Simulation summary

Y2TeSe [R3m] by BEEF-vdW -> density of states N(E) averaged over approximately E$_{F}$ ± 0.2 eV 0.217 states/eV per atom
SY$_{2}$ [P6$_{3}$mc] by GGA-PBEsol -> density of states N(E) averaged over approximately E$_{F}$ ± 0.2 eV 0.796 states/eV per atom, ħω_p (directional average) 2.112 eV, intraband plasma energy for polarisation parallel to the basal plane 2.060 eV, Drude plasma energy ħω_p along the c axis 2.211 eV, ⟨ρλ⟩ (orientational average) 29.45 10⁻¹⁶ Ω m², (ρλ)_ab 31.77 10⁻¹⁶ Ω m²
Mg$_{2}$PbSc [P4/mmm] by GGA-PBEsol -> density of states N(E) averaged over approximately E$_{F}$ ± 0.2 eV 0.406 states/eV per atom, average v$_{F}$ 6.064 10⁵ m/s, G$_{VRH}$ 38.55 GPa, Young's modulus (Voigt–Reuss–Hill average) 93.52 GPa, C$_{11}$ 99.14 GPa, C$_{12}$ 46.89 GPa
Hf$_{2}$Si$_{4}$TiW [Pmm2], fixed Nb$_{2}$WTiSi$_{4}$ cell by GGA-PBEsol -> density of states N(E) averaged over approximately E$_{F}$ ± 0.2 eV 0.617 states/eV per atom
HfPtZn2 [Fm-3m] by optB86b-vdW -> density of states N(E) averaged over approximately E$_{F}$ ± 0.2 eV 0.375 states/eV per atom, average v$_{F}$ 4.266 10⁵ m/s
Pb$_{4}$Sr [I4/mmm] by rev-vdW-DF2 -> density of states N(E) averaged over approximately E$_{F}$ ± 0.2 eV 0.399 states/eV per atom
Cd$_{2}$Fe$_{3}$Si [R$\bar{3}$m] by r²SCAN+SOC -> density of states N(E) averaged over approximately E$_{F}$ ± 0.2 eV 0.589 states/eV per atom, maximum local spin moment 2.631 μB, max. abs. orbital moment on a single atom 0.049 μB
IrRh$_{3}$ [Cmmm] by vdW-DF3-opt2 -> density of states N(E) averaged over approximately E$_{F}$ ± 0.2 eV 1.254 states/eV per atom, average v$_{F}$ 5.148 10⁵ m/s
CCrFe$_{2}$Sn [P4/mmm], uniaxial [001] strain of +3% by GGA-PBEsol -> density of states N(E) averaged over approximately E$_{F}$ ± 0.2 eV 0.949 states/eV per atom, spin polarisation in the vicinity of the Fermi level -15.59 %, maximum local spin moment 1.121 μB, strain energy E$_{s}$ 12.32 meV/atom, axial stress under uniaxial loading (tensile positive) 11.28 GPa
L13 CuPt$_{3}$ by r²SCAN -> density of states N(E) averaged over approximately E$_{F}$ ± 0.2 eV 0.777 states/eV per atom, average v$_{F}$ 5.321 10⁵ m/s, ħω_p (directional average) 7.476 eV, ⟨ρλ⟩ (orientational average) 6.038 10⁻¹⁶ Ω m²
AlMo [P4/mmm] by AM05 -> density of states N(E) averaged over approximately E$_{F}$ ± 0.2 eV 0.664 states/eV per atom, average v$_{F}$ 6.853 10⁵ m/s
S$_{3}$SeVW [P3m1] by LDA (VWN) -> density of states N(E) averaged over approximately E$_{F}$ ± 0.2 eV 0.515 states/eV per atom, spin polarisation in the vicinity of the Fermi level -18.07 %, maximum local spin moment 0.335 μB
CoHfP [P$\bar{6}$2m], fixed NbCoP cell by TPSS -> density of states N(E) averaged over approximately E$_{F}$ ± 0.2 eV 0.586 states/eV per atom
ZrTiZn2Cu2In2 [P-4m2] by HSE -> density of states N(E) averaged over approximately E$_{F}$ ± 0.2 eV 0.376 states/eV per atom
Cu$_{2}$InTa [Fm$\bar{3}$m] by LDA -> density of states N(E) averaged over approximately E$_{F}$ ± 0.2 eV 0.498 states/eV per atom, average v$_{F}$ 3.530 10⁵ m/s
Au$_{3}$Pd [Pmm2] by r²SCAN+rVV10+SOC -> density of states N(E) averaged over approximately E$_{F}$ ± 0.2 eV 0.320 states/eV per atom, average v$_{F}$ 9.161 10⁵ m/s
BiSbSc$_{2}$ [P6$_{3}$/mmc], biaxial ε$_{∥}$ = +1%, (0001) plane by rSCAN -> density of states N(E) averaged over approximately E$_{F}$ ± 0.2 eV 0.189 states/eV per atom
C$_{2}$Ti$_{3}$Zr [Pm] by GGA-PBEsol -> density of states N(E) averaged over approximately E$_{F}$ ± 0.2 eV 0.575 states/eV per atom, ħω_p (directional average) 3.219 eV, ⟨ρλ⟩ (orientational average) 15.05 10⁻¹⁶ Ω m²
HfPd [P4/nmm] by r²SCAN -> density of states N(E) averaged over approximately E$_{F}$ ± 0.2 eV 0.756 states/eV per atom
Mg$_{3}$Pd$_{4}$Ta [P4/mmm], fixed Mg$_{3}$HfPd$_{4}$ cell by r²SCAN -> density of states N(E) averaged over approximately E$_{F}$ ± 0.2 eV 0.642 states/eV per atom
AlPtY$_{2}$ [Amm2], fixed La$_{2}$PtAl cell by AM05 -> density of states N(E) averaged over approximately E$_{F}$ ± 0.2 eV 1.066 states/eV per atom, average v$_{F}$ 2.800 10⁵ m/s
γ-TiAl [P4/mmm] by OFR2 -> density of states N(E) averaged over approximately E$_{F}$ ± 0.2 eV 0.851 states/eV per atom, average v$_{F}$ 3.827 10⁵ m/s
BaLaNi$_{2}$P$_{2}$ [P$\bar{3}$m1], fixed BaLaNi$_{2}$As$_{2}$ cell by LDA -> density of states N(E) averaged over approximately E$_{F}$ ± 0.2 eV 0.489 states/eV per atom
CrTa$_{5}$ [P$\bar{3}$m1] by LDA -> density of states N(E) averaged over approximately E$_{F}$ ± 0.2 eV 1.199 states/eV per atom
VCu [Cmmm], on the lattice of VIr by TASK -> density of states N(E) averaged over approximately E$_{F}$ ± 0.2 eV 1.246 states/eV per atom, average v$_{F}$ 1.920 10⁵ m/s
AlMnNiRu [F$\bar{4}$3m], uniaxial [001] strain of +0.75% by GGA-PBEsol -> density of states N(E) averaged over approximately E$_{F}$ ± 0.2 eV 0.667 states/eV per atom, average v$_{F}$ 1.586 10⁵ m/s, spin polarisation in the vicinity of the Fermi level 71.73 %, maximum local spin moment 3.111 μB, strain energy E$_{s}$ 0.363 meV/atom, axial stress under uniaxial loading (tensile positive) 1.218 GPa
HfIr2 [Cmmm] by GGA-PBEsol -> density of states N(E) averaged over approximately E$_{F}$ ± 0.2 eV 0.596 states/eV per atom, G$_{VRH}$ 133.5 GPa, Young's modulus (Voigt–Reuss–Hill average) 343.8 GPa, ν$_{H}$ 0.288, polycrystalline P-wave velocity 4.753 km/s, polycrystalline shear wave velocity 2.595 km/s
AuSnSrZn$_{2}$ [Imm2] by r²SCAN -> density of states N(E) averaged over approximately E$_{F}$ ± 0.2 eV 0.415 states/eV per atom, ħω_p (directional average) 5.532 eV, ⟨ρλ⟩ (orientational average) 13.21 10⁻¹⁶ Ω m²
W2SiGe [Pmmm], on the lattice of Ti2SiGe by BEEF-vdW -> density of states N(E) averaged over approximately E$_{F}$ ± 0.2 eV 0.791 states/eV per atom, average v$_{F}$ 5.118 10⁵ m/s, ħω_p (directional average) 7.693 eV, ⟨ρλ⟩ (orientational average) 5.733 10⁻¹⁶ Ω m²
Pt$_{2}$ScZn [I4/mmm], uniaxial [100] strain of -2.25% by HSE -> density of states N(E) averaged over approximately E$_{F}$ ± 0.2 eV 0.242 states/eV per atom, average v$_{F}$ 8.944 10⁵ m/s, strain energy E$_{s}$ 3.540 meV/atom, axial stress under uniaxial loading (tensile positive) -3.059 GPa
Ti3NbC3N [Amm2] by r²SCAN+D3(BJ)-ATM+SOC -> density of states N(E) averaged over approximately E$_{F}$ ± 0.2 eV 0.317 states/eV per atom
TiRh2Ga [P4/mmm] by HISS -> density of states N(E) averaged over approximately E$_{F}$ ± 0.2 eV 0.307 states/eV per atom, average v$_{F}$ 6.754 10⁵ m/s